{"compound": "neutral Zr atom interacting with a neutral Pt atom in vacuum", "system": "lowest unrestricted SCF solution located", "method": "scalar-relativistic r2SCAN", "difference between the numbers of majority- and minority-spin electrons at 0.4 Å": 2, "difference between the numbers of majority- and minority-spin electrons at 0.45 Å": 4, "difference between the numbers of majority- and minority-spin electrons at 0.5 Å": 4, "difference between the numbers of majority- and minority-spin electrons at 0.6 Å": 4, "difference between the numbers of majority- and minority-spin electrons at 0.8 Å": 2, "difference between the numbers of majority- and minority-spin electrons at 0.9 Å": 2}
{"compound": "neutral Rb atom interacting with a neutral La atom in vacuum", "system": "lowest unrestricted SCF solution located", "method": "scalar-relativistic LDA", "remark": "unlike r2SCAN's", "difference between the numbers of majority- and minority-spin electrons at 0.6 Å": 2, "difference between the numbers of majority- and minority-spin electrons at 1.2 Å": 0.00, "difference between the numbers of majority- and minority-spin electrons at 1.3 Å": 0.00, "difference between the numbers of majority- and minority-spin electrons at 1.5 Å": 2, "difference between the numbers of majority- and minority-spin electrons at 1.6 Å": 2}
{"compound": "neutral Ga atom interacting with a neutral Os atom in vacuum", "system": "lowest unrestricted SCF solution located", "method": "scalar-relativistic ωB97M-V", "remark": "unlike r2SCAN's", "difference between the numbers of majority- and minority-spin electrons at 1.4 Å": 1, "difference between the numbers of majority- and minority-spin electrons at 1.5 Å": 1}
{"compound": "an isolated pair of neutral Br and Te atoms", "system": "lowest electronic state found, spin-unrestricted", "method": "scalar-relativistic r2SCAN", "difference between the numbers of majority- and minority-spin electrons at 0.7 Å": 3, "difference between the numbers of majority- and minority-spin electrons at 0.8 Å": 1, "difference between the numbers of majority- and minority-spin electrons at 0.9 Å": 1, "difference between the numbers of majority- and minority-spin electrons at 1 Å": 1, "difference between the numbers of majority- and minority-spin electrons at 1.1 Å": 1, "difference between the numbers of majority- and minority-spin electrons at 1.2 Å": 1}
{"compound": "an isolated pair of neutral Cl and Pd atoms", "system": "lowest electronic state found, spin-unrestricted", "method": "scalar-relativistic r2SCAN", "difference between the numbers of majority- and minority-spin electrons at 1.2 Å": 1, "difference between the numbers of majority- and minority-spin electrons at 1.3 Å": 1, "difference between the numbers of majority- and minority-spin electrons at 1.4 Å": 1, "difference between the numbers of majority- and minority-spin electrons at 1.5 Å": 1, "difference between the numbers of majority- and minority-spin electrons at 1.6 Å": 1, "difference between the numbers of majority- and minority-spin electrons at 1.8 Å": 1}
{"compound": "neutral Li atom interacting with a neutral Sc atom in vacuum", "system": "lowest unrestricted SCF solution located", "method": "scalar-relativistic r2SCAN", "difference between the numbers of majority- and minority-spin electrons at 0.3 Å": 2, "difference between the numbers of majority- and minority-spin electrons at 0.35 Å": 2, "difference between the numbers of majority- and minority-spin electrons at 0.4 Å": 2, "difference between the numbers of majority- and minority-spin electrons at 0.45 Å": 2, "difference between the numbers of majority- and minority-spin electrons at 0.5 Å": 2, "difference between the numbers of majority- and minority-spin electrons at 0.6 Å": 2}
{"compound": "neutral V atom interacting with a neutral Ag atom in vacuum", "system": "lowest unrestricted SCF solution located", "method": "scalar-relativistic r2SCAN", "difference between the numbers of majority- and minority-spin electrons at 2 Å": 4, "difference between the numbers of majority- and minority-spin electrons at 2.2 Å": 4, "difference between the numbers of majority- and minority-spin electrons at 2.4 Å": 4}
{"compound": "neutral H atom interacting with a neutral Ti atom in vacuum", "system": "lowest unrestricted SCF solution located", "method": "scalar-relativistic Hartree-Fock", "remark": "unlike r2SCAN's", "difference between the numbers of majority- and minority-spin electrons at 0.2 Å": 5, "difference between the numbers of majority- and minority-spin electrons at 0.25 Å": 1, "difference between the numbers of majority- and minority-spin electrons at 0.3 Å": 1, "difference between the numbers of majority- and minority-spin electrons at 0.35 Å": 1, "difference between the numbers of majority- and minority-spin electrons at 0.4 Å": 1, "difference between the numbers of majority- and minority-spin electrons at 0.45 Å": 1}
{"compound": "neutral Cl atom interacting with a neutral Xe atom in vacuum", "system": "lowest unrestricted SCF solution located", "method": "scalar-relativistic ωB97M-V", "remark": "unlike r2SCAN's", "difference between the numbers of majority- and minority-spin electrons at 0.25 Å": 3, "difference between the numbers of majority- and minority-spin electrons at 0.6 Å": 1}
{"compound": "neutral Co atom interacting with a neutral Lu atom in vacuum", "system": "lowest unrestricted SCF solution located", "method": "scalar-relativistic Hartree-Fock", "remark": "unlike r2SCAN's", "difference between the numbers of majority- and minority-spin electrons at 1.6 Å": 2, "difference between the numbers of majority- and minority-spin electrons at 1.8 Å": 2}
{"compound": "neutral Cr atom interacting with a neutral Bi atom in vacuum", "system": "lowest unrestricted SCF solution located", "method": "scalar-relativistic CCSD(T)", "remark": "unlike r2SCAN's", "difference between the numbers of majority- and minority-spin electrons at 1.5 Å": 3, "difference between the numbers of majority- and minority-spin electrons at 1.6 Å": 3}
{"compound": "neutral Be atom interacting with a neutral Hf atom in vacuum", "system": "lowest unrestricted SCF solution located", "method": "scalar-relativistic r2SCAN", "remark": "spin-contaminated, so the true ground state's may differ", "difference between the numbers of majority- and minority-spin electrons at 2 Å": 2, "difference between the numbers of majority- and minority-spin electrons at 2.2 Å": 2}
{"compound": "an isolated pair of neutral Ca and Mo atoms", "system": "lowest electronic state found, spin-unrestricted", "method": "scalar-relativistic MP2", "remark": "unlike r2SCAN's", "difference between the numbers of majority- and minority-spin electrons at 1.3 Å": 2, "difference between the numbers of majority- and minority-spin electrons at 1.4 Å": 2, "difference between the numbers of majority- and minority-spin electrons at 1.5 Å": 2, "difference between the numbers of majority- and minority-spin electrons at 1.6 Å": 2, "difference between the numbers of majority- and minority-spin electrons at 2.4 Å": 6}
{"compound": "neutral I atom interacting with a neutral Os atom in vacuum", "system": "lowest unrestricted SCF solution located", "method": "scalar-relativistic r2SCAN", "difference between the numbers of majority- and minority-spin electrons at 1 Å": 1, "difference between the numbers of majority- and minority-spin electrons at 1.1 Å": 1, "difference between the numbers of majority- and minority-spin electrons at 1.2 Å": 3, "difference between the numbers of majority- and minority-spin electrons at 1.3 Å": 3, "difference between the numbers of majority- and minority-spin electrons at 1.4 Å": 1, "difference between the numbers of majority- and minority-spin electrons at 1.5 Å": 1}
{"compound": "an isolated pair of neutral Ti and Pb atoms", "system": "lowest electronic state found, spin-unrestricted", "method": "scalar-relativistic r2SCAN", "difference between the numbers of majority- and minority-spin electrons at 2.2 Å": 4, "difference between the numbers of majority- and minority-spin electrons at 2.4 Å": 4}
{"compound": "neutral Al atom interacting with a neutral Cr atom in vacuum", "system": "lowest unrestricted SCF solution located", "method": "scalar-relativistic Hartree-Fock", "remark": "unlike r2SCAN's", "difference between the numbers of majority- and minority-spin electrons at 0.35 Å": 3, "difference between the numbers of majority- and minority-spin electrons at 0.4 Å": 3, "difference between the numbers of majority- and minority-spin electrons at 0.9 Å": 5, "difference between the numbers of majority- and minority-spin electrons at 1.4 Å": 5, "difference between the numbers of majority- and minority-spin electrons at 1.5 Å": 5, "difference between the numbers of majority- and minority-spin electrons at 1.6 Å": 5}